Simulation summary

With DD-PBE0 on HSE06 geometries, we obtain for an interstitial H atom adjacent to Se on a lattice site in Si (charge 0, spin 1/2, about C3v symmetry, nucleus: H with 1 Si at 1.53 Å, part of the defect, 5.96 Å from the atom with the most spin) (remark: the cell is far too small for this state) an isotropic ¹H hyperfine coupling a of 9.14 MHz, an axial ¹H hyperfine coupling b (A∥ = a + 2b) of 0.08 MHz and a net spin on the atom (in its Voronoi cell) of 0.005 electrons.

With r2SCAN on HSE06 geometries, we obtain for Si on B's site next to interstitial H in BN (F-43m) (charge +1, spin 1/2, about C3v symmetry, nucleus: H with 3 B at 1.60 Å, 1 Si at 1.63 Å and 3 N at 1.79 Å, part of the defect and with the most spin) (remark: this charge is never the stable one) an isotropic ¹H hyperfine coupling a of 1227 MHz, an axial ¹H hyperfine coupling b (A∥ = a + 2b) of 11.6 MHz and a net spin on the atom (in its Voronoi cell) of 0.465 electrons.